Computed values

RPBE//rev-vdW-DF2 gives PO* → O* + P* on Ru(0001) an E_a from the adsorbed reactant of 1.05 eV.